{"formula": "Ni2TiMgSb2", "sg": "I-42d", "xc": "PBE", "net magnetic moment μ [μB per atom]": 0.00}
{"formula": "Ca2Cs2BrCl5", "sg": "I422", "xc": "r²SCAN+rVV10", "crystallographic density Dx [g cm⁻³]": 3.17, "ΔE vs. competing phases [meV per atom]": 2, "cohesive energy per atom [eV/atom]": 4.01}
{"formula": "Co3Mn2VAs3", "sg": "Pmmn", "xc": "r2SCAN", "largest atom-resolved magnetic moment [μ_B]": 3.73, "saturation magnetic polarisation Js [T]": 0.00, "spin polarization ratio at the Fermi energy (absolute value) [%]": 0.0, "energetic preference for ferromagnetism over the lowest-lying alternative ordering [meV per magnetic atom]": -70}
{"formula": "MnNiCs2F6", "sg": "R-3m", "xc": "r2SCAN", "cell volume per atom [Å^3/atom]": 16.3}
{"formula": "PbLiOBr", "sg": "Pnma", "xc": "r²SCAN+rVV10", "cell volume per atom [Å^3/atom]": 21.7}
{"formula": "chromium antimonate", "sg": "I41md", "xc": "r²SCAN+U", "crystallographic density Dx [g cm⁻³]": 6.08}
{"formula": "Co3Cu3O8", "sg": "C2221", "xc": "r²SCAN, by a search for non-collinear orders", "total magnetization from a noncollinear calculation [μB per formula unit]": 0.01}
{"formula": "Be3LiBO5", "sg": "P1", "xc": "r2SCAN", "formation energy [eV/atom]": -2.79}
{"formula": "AuLaKSb", "sg": "F-43m", "xc": "r²SCAN+rVV10", "crystallographic density Dx [g cm⁻³]": 7.09, "ΔE vs. competing phases [meV per atom]": 171, "cohesive energy per atom [eV/atom]": 3.72}
{"formula": "Rb3SiF7", "sg": "Pm-3m", "xc": "r2SCAN", "crystallographic density Dx [g cm⁻³]": 3.58, "ΔE vs. competing phases [meV per atom]": 59, "cohesive energy per atom [eV/atom]": 4.45}
{"formula": "In2PdCa", "sg": "Cmcm", "xc": "r2SCAN", "cell volume per atom [Å^3/atom]": 22.7}
{"formula": "Fe2MnBaO6", "sg": "C2/m", "xc": "PBE", "net magnetic moment μ [μB per atom]": 0.30}
{"formula": "SnHgCs2", "sg": "P3121", "xc": "HSE06", "theoretical band gap [eV]": 0.93}
{"formula": "MgSeO3", "sg": "R-3", "experimental value": "MgSeO3 (amorphous): formation enthalpy = -892.22 kJ/mol, or -1.8494 eV/atom (298 K)", "xc": "vdW-DF3-opt2", "formation energy [eV/atom]": -1.76}
{"formula": "CoCuAl3", "sg": "P3m1", "xc": "PBE", "crystallographic density Dx [g cm⁻³]": 4.74, "ΔE vs. competing phases [meV per atom]": -16, "cohesive energy per atom [eV/atom]": 4.17, "total DOS at the Fermi energy [per eV per atom]": 0.26}
{"formula": "BiBaCs", "sg": "P-62m", "xc": "r²SCAN+rVV10", "bulk modulus B [GPa]": 18}